According to r2SCAN+rVV10, ZrO₂(001) (P4₂/nmc) on an In₂O₃(100) (Ia3̄) substrate, coincidence cell 2 has a work of separation of 1.70 J m-2, a shortest interatomic distance across the interface of 2.15 angstrom and an interfacial dipole of -0.511 eV.
According to r2SCAN+rVV10, P-6m2 MoP(10-10) on P21/c LaVO4(010) has a shortest interatomic distance across the interface of 1.61 angstrom and an interfacial dipole of 0.992 eV.
At the r2SCAN+rVV10 with HSE06 band edges level, Ba₃P₂O₈(0001) (R3̄m) deposited on AlN(112̄0) (P6₃mc) shows a valence band lineup (Ba₃P₂O₈ measured from AlN) of -1.77 eV and a conduction band lineup (Ba₃P₂O₈ measured from AlN) of -0.352 eV.
According to r2SCAN+rVV10, Ag₃Sn(100) (Pmmn) on a KCuO₂(110) (Cmcm) substrate has a shortest interatomic distance across the interface of 2.12 angstrom and an interfacial dipole of 1.81 eV.
According to HSE06 + SOC, GaAs/In0.3125Al0.125Ga0.5625As0.0625P0.9375 on GaAs(001) has a conduction band lineup (In₀.₃₁₂₅Al₀.₁₂₅Ga₀.₅₆₂₅As₀.₀₆₂₅P₀.₉₃₇₅ measured from GaAs) of 0.287 eV, a valence band lineup (GaAs measured from In₀.₃₁₂₅Al₀.₁₂₅Ga₀.₅₆₂₅As₀.₀₆₂₅P₀.₉₃₇₅) of 0.435 eV, a theoretical band gap of GaAs of 1.30 eV and a theoretical band gap of In₀.₃₁₂₅Al₀.₁₂₅Ga₀.₅₆₂₅As₀.₀₆₂₅P₀.₉₃₇₅ of 2.03 eV.
At the r2SCAN+rVV10 level, SrWO₄(101) (I4₁/a) on a CuInS₂(101) (I4̄2d) substrate shows a work of separation of 0.806 J m-2, a shortest interatomic distance across the interface of 2.19 angstrom and an interfacial dipole of -2.13 eV.
At the r2SCAN+rVV10 level, BN(0001) (P6₃/mmc) on a RbLaO₂(0001) (R3̄m) substrate shows a work of separation of 0.188 J m-2, a shortest interatomic distance across the interface of 3.35 angstrom and an interfacial dipole of -0.0246 eV.
According to r2SCAN+rVV10, CsBr(110) (Pm3̄m) on an InAs(110) (F4̄3m) substrate, coincidence cell 2 has a work of separation of 0.245 J m-2, a shortest interatomic distance across the interface of 2.81 angstrom and an interfacial dipole of -1.30 eV.
According to r2SCAN+rVV10, monolayer GaS on CoSi2(110) has a work of separation without relaxation of 0.478 J m-2, an interlayer spacing at the contact of 2.66 angstrom, a contact work function of 5.06 eV and a vacuum level change (sheet-covered minus bare surface) of -0.821 eV.
At the r²SCAN level, Fe₂MnSi (Fm3̄m, no. 225) shows a theoretical Eg of 0.00 eV.
At the r2SCAN+rVV10 level, P63/mmc Tc(0001) on I4/mmm In(110) shows a work of separation of 2.70 J m-2, a shortest interatomic distance across the interface of 2.78 angstrom and a contact potential Vc of 0.567 eV.
According to r2SCAN+rVV10 with HSE06 band edges, Ag₂O₃(010) (Fdd2) deposited on CdCN₂(011̄2) (R3̄m) has a valence band lineup (Ag₂O₃ measured from CdCN₂) of -1.14 eV and a conduction band lineup (Ag₂O₃ measured from CdCN₂) of -3.04 eV.
According to r2SCAN+rVV10 with HSE06 band edges, the Pd₃B(010) (Pnma)/HfZrO₄(102̄) (P2₁) [ferroelectric hafnia (210)] interface (remark: this method failed a lab check: a barrier's change between two metals on one substrate) has an n-type Schottky barrier of 2.24 eV and a p-type Schottky barrier of 3.47 eV.
At the r2SCAN+rVV10 with HSE06 band edges level, CdS(110) (F4̄3m) deposited on Ba₂PdF₆(100) (Cmce) shows a valence band lineup (CdS measured from Ba₂PdF₆) of 1.93 eV and a conduction band lineup (CdS measured from Ba₂PdF₆) of 0.0135 eV.
At the r2SCAN+rVV10 with HSE06 band edges level, P-6c2 BaTiSi3O9(0001) on P63/mmc InGaO3(10-10), fit 2 shows a valence band lineup (BaTiSi₃O₉ measured from InGaO₃) of 0.137 eV and a conduction band lineup (BaTiSi₃O₉ measured from InGaO₃) of 1.91 eV.
According to HSE06 + SOC, an AlₓGa₁₋ₓSb (x = 0.5)/AlSb heterostructure, coherently strained to (001)-oriented Al₀.₅Ga₀.₅Sb has a conduction band lineup (AlSb measured from Al₀.₅Ga₀.₅Sb) of 0.0849 eV, a valence band lineup (Al₀.₅Ga₀.₅Sb measured from AlSb) of 0.226 eV, a theoretical band gap of Al₀.₅Ga₀.₅Sb of 1.19 eV and a theoretical band gap of AlSb of 1.50 eV.